r²SCAN+rVV10 gives tetragonal CaCoNiGe₂ (space group #119) a net magnetic moment μ of 0.22 μ_B/atom.
DFT (r2SCAN) predicts that substitutional Cr on the Pt site (4-fold site) in trigonal diplatinum silicide (space group #157) (1 in 18) (remark: doubtful: it includes the strain energy of another functional's geometry) has a substitution energy of 0.88 eV.
SevenNet-0+D3(BJ) (machine-learned potential) predicts that a neutral vacant N site (next to 3 Ge and 1 Si) in cubic SnGe₄SiN₈ (space group #216) (28-atom cell, from the pure elements) has an E_f of 2.48 eV.
DFT (PBEsol) gives a (100) film of Ba2In3Bi2 (about 12 Å thick (on the ordered crystal's own axes), with As for the outermost Bi) an electron work function of 3.26 eV.
DFT (r2SCAN) gives a (111)-oriented surface of cubic cesium hexabromotungstate(IV) (space group #225) (12.2 Å film) an electron work function of 4.10 eV.
DFT (LDA) predicts that the α-hafnium (0001) surface (7.5 Å film) has a surface energy of 2.00 J/m^2.
HSEsol predicts that a (110) thin film of Hf₄C₃N (about 11 Å thick ({100} on the underlying cubic axes), with Si for the outermost C) has an electron work function of 4.48 eV.
DFT (PBEsol) gives hexagonal LaB₇C (space group #187) an average DOS within approximately ±0.4 eV of the Fermi level of 0.382 states/eV per atom and a highest zone-center phonon frequency of the computed cell of 1112 cm-1.
rVV10 gives Ag substituting for Si (site 1 of 2) in SiSe2 (space group P21/c) (12.5% Ag) a calculated maximum bandgap in the neighbourhood of the Fermi energy of 1.136 eV and a calculated energy gap between occupied and unoccupied states of 0.000 eV. Measurements on undoped SiSe2 (phase not stated) find a band gap of 2.4 eV.
LAK gives TaNbB2 (space group P4/mmm) (remark: doubtful: it includes the strain energy of another functional's geometry) a mixing energy relative to TaB and NbB in the Fm3̄m structure of 1.182 meV atom⁻¹.
optB88-vdW gives substitutional Nb on the Te site in monoclinic AuCuTeSe₃ (space group #11) (1 in 4) (remark: doubtful: it includes the strain energy of another functional's geometry) a substitution energy of 1.68 eV.
PET-OMat-S (machine-learned potential) predicts that trigonal Ta₅Ru₇ (space group #164) has a G_Hill of 63.16 GPa, a Young's modulus E in the Hill approximation of 174.6 GPa, a C11 of 362.8 GPa, a C12 of 188.8 GPa, a C13 of 188.9 GPa and a C33 of 357.9 GPa.